DFT results

Crystal	Space group	System	Theory	Result
HgCd₃Se₂Te₂	Cmm2	Bi substitutional on Se (Bi_Se), 1 in 8	PBEsol+D3(BJ)	theoretical gap between filled and empty levels 0.000 eV
sodium strontium ruthenium oxide NaSr₂RuO₆	P2₁/c	neutral Na on the Sr site (Na_Sr), 40-atom cell	HSE	theoretical gap between filled and empty levels 0.498 eV; net spin moment of the cell 3 μB; largest spin moment on one atom 0.542 μB